First-principles data

diamond cubic Si (Fd-3m), vacancy of Si next to interstitial Li, charge +1, spin 1, about C3v symmetry, nucleus: Si with 4 Si at 2.36 to 2.37 Å, 3.69 Å from the atom with the most spin, mean of 3 alike by HSE06 (remark: the isotropic part lacks core polarization) → smallest-magnitude principal value of the ²⁹Si hyperfine tensor -8.31 MHz, ²⁹Si A-tensor principal component of second-largest magnitude -8.83 MHz, largest-magnitude principal value of the ²⁹Si hyperfine tensor -16.4 MHz
4H-SiC (P6$_3$mc), aluminum-fluorine pair (AlSi–FC), 4H polytype, charge +1, spin 1/2, on the hexagonal site of Si and the quasi-cubic site of C, about Cs symmetry, nucleus: Si with 4 C at 1.84 to 1.90 Å, 3.15 Å from the atom with the most spin by HSE06 (remark: this charge is never the stable one; the isotropic part lacks core polarization) → smallest-magnitude principal value of the ²⁹Si hyperfine tensor -92.6 MHz, ²⁹Si A-tensor principal component of second-largest magnitude -93.0 MHz, largest-magnitude principal value of the ²⁹Si hyperfine tensor -97.6 MHz